{"formula": "isolated slab with 6 metal-atom layers built from bulk ferroelectric Pca21 HfO2 in the (001) orientation", "case": "polar axis c, 1 by 2 cell, positive face plus 2 OH⁻, negative face plus 2 H⁺, Al for Hf (1) and F for O (1) per 52 Å² cell, middle-layer dopants", "xc": "LDA on r2SCAN+rVV10 geometries", "remark": "not checked against measurements; includes a rearrangement of a face", "E_sol per Al (corundum + HF → monoclinic HfO2 + H2O) [eV per Al]": -0.405}